Calculated properties

the RPA on the rivals' mixture (on r2SCAN's orbitals) gives monoclinic MgNiSi2 (P21/m, No. 11) a ΔE_RPA relative to the competing phase mixture of 22 meV atom⁻¹.